First-principles data

When Ti$_{4}$Ga$_{2}$CN [No. 164] is calculated with DFT (LDA), the near-Fermi-level density of states (DOS, window half-width ≈ 0.4 eV) is 0.407 states/eV per atom. When Bi2IrSc4 [I4/mcm, tetragonal] is calculated with DFT (PBEsol), the cell volume per atom is 23.6 Å3/atom.